| Formula | System | Theory | Remark | Result |
|---|---|---|---|---|
| bare (0001) face of ruthenium | reaction Ru(acac)2(CO)2 → Ru(acac)2(CO)* + CO* (Ru(acac)2(CO)2 = bis(acetylacetonato)dicarbonylruthenium) at a full inhibitor layer of bis(dimethylamino)dimethylsilane (bound by SiMe2(NMe2)2 → SiC6H17N2* + ½ H2; 1.9 per nm²), less one molecule per cell,, 1.57 nm² cell, gas at 10 Pa | transition-state theory on rev-vdW-DF2//r2SCAN+rVV10 | not checked against measurements; the product can fall back, so it assumes a further step that takes 1 s; with estimated vibrations | log10 of the net rate per site in s⁻¹, ignoring competing reactions (150 °C) 4.1; log10 of the net rate per site in s⁻¹, ignoring competing reactions (250 °C) 4.0; log10 of the net rate per site in s⁻¹, ignoring competing reactions (350 °C) 3.8 |
| amorphous Al₂O₃ film surface with an areal OH density of 7.2/nm² | reaction O-[C3H9Si]* + InMe3 → O-InMe2* + [C3H9Si]Me (InMe3 = trimethylindium) at a full inhibitor layer of (dimethylamino)trimethylsilane (bound by SiMe3(NMe2) + H* → SiC3H9* + C2H7N; 2.7 per nm²), 1.11 nm² cell, gas at 10 Pa | transition-state theory on optB88-vdW//r2SCAN+rVV10 | not checked against measurements; one patch of a glass that a learned potential made; the slab has a lower form; with estimated vibrations | log10 of the rate constant of the reaction from the adsorbed state in s⁻¹ (250 °C) -7.2 |
| TiN (100), bare | reaction Ir(acac)3 → IrC5H7O2* + C5H7O2* + C5H7O2* (in which further bonds part too; Ir(acac)3 = tris(acetylacetonato)iridium), 1.78 nm² cell, gas at 10 Pa | transition-state theory on optB88-vdW//r2SCAN+rVV10 | r2SCAN+rVV10 missed its lab check on sticking probabilities; a structure isn't fully relaxed | log10 of the reaction probability per collision (250 °C) 0.0 |
| bare W(110) | bis(ethylbenzene)molybdenum adsorbed on a full inhibitor layer of butanethiol (bound by BuSH → C4H9S* + ½ H2; 6.1 per nm²), 1.48 nm² cell | transition-state theory on optB88-vdW//r2SCAN+rVV10 | not checked against measurements; a structure isn't fully relaxed; with estimated vibrations | log10 of the rate constant of molecular desorption in s⁻¹ (150 °C) 10.6; log10 of the rate constant of molecular desorption in s⁻¹ (250 °C) 12.1; log10 of the rate constant of molecular desorption in s⁻¹ (350 °C) 13.1 |
| amorphous HfO₂ film surface with an areal OH density of 6.7/nm² | reaction O-H* + Hf(NMe2)4 → O-Hf(NMe2)3* + HNMe2 (Hf(NMe2)4 = tetrakis(dimethylamido)hafnium) at a full inhibitor layer of imidazole (bound by imidazole + OH* → C3H3N2* + H2O; 3.3 per nm²), less one molecule per cell,, 1.19 nm² cell, gas at 10 Pa | transition-state theory on optB88-vdW//r2SCAN+rVV10 | not checked against measurements; from a constrained structure, not a true saddle; one patch of a glass that a learned potential made; with estimated vibrations | log10 of the net rate per site in s⁻¹, ignoring competing reactions (150 °C) 4.1; log10 of the net rate per site in s⁻¹, ignoring competing reactions (250 °C) 4.1; log10 of the net rate per site in s⁻¹, ignoring competing reactions (350 °C) 4.0 |
| methylated amorphous SiO2 (a model of SiOCH), with 2.8 Si-CH3 and 1.4 OH per nm², carrying the product of O-H* + Ru(dmpd)2 → O-Ru(dmpd)* + Hdmpd | reaction Ru(dmpd)* + H2 → RuH* + Hdmpd, 1.45 nm² cell, gas at 10 Pa | transition-state theory on HSE06-D3(BJ)//r2SCAN+rVV10 | not checked against measurements; a spin crossing wasn't calculated; one patch of a glass that a learned potential made; the precursor's own reaction is doubtful; the product can fall back, so it assumes a further step that takes 1 s; the slab may have a lower form | log10 of the net rate per site in s⁻¹, ignoring competing reactions (150 °C) -7.5; log10 of the net rate per site in s⁻¹, ignoring competing reactions (250 °C) -8.2; log10 of the net rate per site in s⁻¹, ignoring competing reactions (350 °C) -8.7; log10 of the net rate per site in s⁻¹, ignoring competing reactions (450 °C) -9.0 |
| Cl/NH-terminated β-Si₃N₄(0001) (6.0 Cl nm⁻², 6.0 NH nm⁻²) | reaction Cl* + Hf(NMe2)4 → NMe2* + HfCl(NMe2)3 (Hf(NMe2)4 = tetrakis(dimethylamido)hafnium), 1.50 nm² cell, gas at 10 Pa | transition-state theory on r2SCAN+rVV10 | this method missed its lab check on sticking probabilities | Arrhenius activation energy of the reaction from the adsorbed state (250 °C) 2.04 eV; log10 of the prefactor of the reaction from the adsorbed state in s⁻¹ (250 °C) 8.6; log10 of the rate constant of the reaction from the adsorbed state in s⁻¹ (250 °C) -11.0; log10 of the reverse rate constant in s⁻¹ (250 °C) -17.9; log10 of the reaction probability per collision (250 °C) -25.3 |
| bare (100) face of copper | reaction Hf(NMe2)4 → C8H23HfN4* + H* (by C-H scission; Hf(NMe2)4 = tetrakis(dimethylamido)hafnium) at a full inhibitor layer of aniline (bound by aniline → C6H6N* + ½ H2; 3.9 per nm²), less one molecule per cell,, 1.01 nm² cell | r2SCAN+rVV10 | not checked against measurements; a product has no bond to the surface, and might desorb; the inhibitors move aside, over an unknown barrier | reaction energy (from the separated reactants to the adsorbed products) 0.06 eV |